Calculated properties

## trigonal SnGeC$_{10}$ in P3m1
GFN1-xTB (tight binding) results
remark: without LO-TO splitting
top optical phonon: 1270 cm⁻¹

## Cu2UF6 in P321
SevenNet-0 (machine-learned potential) results
remark: without LO-TO splitting
top optical phonon: 393 cm⁻¹

## CeCu2Si2 in I4/mmm, tetragonal, under an applied pressure of 4 GPa
MACE-MPA-0 (machine-learned potential) results
remark: without LO-TO splitting
top optical phonon: 436 cm⁻¹

## orthorhombic BaPdSn$_2$ in Cmcm
PET-MAD-S 1.6 (machine-learned potential) results
remark: without LO-TO splitting
top optical phonon: 166 cm⁻¹

## cubic FeCo$_4$Pt in F-43m
HSE06 results
remark: doubtful: the run may have ended in a false, metastable or unconverged electronic or spin state; without LO-TO splitting
top optical phonon: 383 cm⁻¹

## CaCo3SiGe3O12 in R-3
PBEsol results
remark: without LO-TO splitting
top optical phonon: 710 cm⁻¹

## orthorhombic MgCdZn$_2$O$_4$ in Cmmm
PET-OMat-S (machine-learned potential) results
remark: without LO-TO splitting
top optical phonon: 521 cm⁻¹

## tetragonal KNa$_2$AgO$_2$ in I4/mmm
PBEsol results
remark: without LO-TO splitting
top optical phonon: 534 cm⁻¹

## rhombohedral Hf$_2$Ga$_2$C in R-3m
r²SCAN results
remark: without LO-TO splitting
top optical phonon: 617 cm⁻¹

## MnCo2Pt5 in Cmmm
SevenNet-0 (machine-learned potential) results
remark: without LO-TO splitting
top optical phonon: 185 cm⁻¹

## RhPdP in P4/nmm
HSE06 results
remark: without LO-TO splitting
top optical phonon: 479 cm⁻¹

## Au4Ga3Sb3 in P3m1
PET-OMAD-S (machine-learned potential) results
remark: without LO-TO splitting
top optical phonon: 165 cm⁻¹

## Ca6TaSO7 in F-43m
PBEsol results
remark: without LO-TO splitting
top optical phonon: 554 cm⁻¹

## Ti3Ru4Sb in R-3m
SevenNet-0 (machine-learned potential) results
remark: without LO-TO splitting
top optical phonon: 213 cm⁻¹

## monoclinic C$_{28}$H$_{16}$S$_2$ in P2$_1$/c, at 3 gigapascals
rVV10 results
remark: without LO-TO splitting
top optical phonon: 3220 cm⁻¹

## TeAsI in C2/m
vdW-DF results
remark: without LO-TO splitting
top optical phonon: 199 cm⁻¹

## tetragonal In$_2$AlAs$_3$ in I4/mmm
PET-MAD-S 1.6 (machine-learned potential) results
remark: without LO-TO splitting
top optical phonon: 238 cm⁻¹

## orthorhombic Hf$_3$GaC in Cmcm
PET-OMat-S (machine-learned potential) results
remark: without LO-TO splitting
top optical phonon: 573 cm⁻¹

## tetragonal Co$_2$Ni$_2$GeSi in P4mm
MACE-MPA-0 (machine-learned potential) results
remark: without LO-TO splitting
top optical phonon: 387 cm⁻¹

## C15H10O2 in P-1, at 2 GPa
r2SCAN+D3(BJ) results
remark: without LO-TO splitting
top optical phonon: 3250 cm⁻¹

## monoclinic Ag$_7$Zn$_3$ in C2/m
PET-OMat-S (machine-learned potential) results
remark: without LO-TO splitting
top optical phonon: 172 cm⁻¹

## tetragonal ZrFeC$_2$ in P4/nmm
rVV10 results
remark: without LO-TO splitting
top optical phonon: 1018 cm⁻¹

## CaBi2S4 in R-3m
LDA results
remark: without LO-TO splitting
top optical phonon: 280 cm⁻¹

## TiFePb2O6 in Fm-3m
SevenNet-0 (machine-learned potential) results
remark: without LO-TO splitting
top optical phonon: 633 cm⁻¹